{"formula": "orthorhombic cadmium stannate", "sg": "Pbam", "case": "(010) surface plane, 14.9 Å slab", "xc": "DFT-PBEsol", "surface energy [J/m²]": 0.96}
{"formula": "hexagonal MnPdGe", "sg": "P6̄2m", "case": "(101̄0) surface plane, 16.0 Å slab", "xc": "DFT-PBE", "work function [eV]": 4.42}
{"formula": "Cu2ReBr6", "sg": "R-3", "xc": "rev-vdW-DF2", "lattice constant a [Å]": 6.573, "lattice constant c [Å]": 18.34, "density [g/cm³]": 5.757, "mean distance to the nearest neighbour [Å]": 2.392, "mean spacing of the layers [Å]": 6.112}
{"formula": "rhombohedral Zr₄MoC₅", "sg": "R3̄m", "case": "neutral Mo antisite on the Zr site (site 1 of 2), relative to the pure elements, supercell of 30 atoms", "xc": "DFT-r2SCAN", "remark": "doubtful: it includes the strain energy of another functional's geometry", "formation energy [eV]": 2.39}
{"formula": "Ge2N2O", "sg": "Cmc21", "case": "(110) surface, 9.8 Å film", "xc": "PET-OMat-S (machine-learned potential)", "surface energy [J/m²]": 1.31}
{"formula": "tetragonal TaNbC₂", "sg": "P4/mmm", "xc": "LAK", "density of states within about 0.4 eV of the Fermi level [states/eV per atom]": 0.318}
{"formula": "monoclinic Y₃ScGaInN₆", "sg": "Cm", "xc": "DFT-PBEsol", "volume [Å³ per atom]": 12.8}
{"formula": "monoclinic cesium hydrogen sulfate", "sg": "P2₁/c", "case": "substitutional P impurity at the O site (site 3 of 4), sublattice concentration 1/16", "xc": "DFT-PBE", "lattice constant a [Å]": 8.538, "lattice constant b [Å]": 6.169, "lattice constant c [Å]": 11.54, "mean distance from the doped site to its 2 nearest neighbours [Å]": 2.087, "change in volume per atom [%]": 7.919}